DFT results

Q: What does rVV10 give for SnNI (P4/nmm, #129)?
A: The lowest Γ-point phonon frequency excluding acoustic modes (imaginary reported as negative) is -49.67 1/cm.